First-principles data

* bcc Li(100) on a β-CdUO<sub>4</sub>(010) substrate: r2SCAN+rVV10 (remark: this method failed a lab check: work of separation) work of separation W<sub>sep</sub> 2.03 J m-2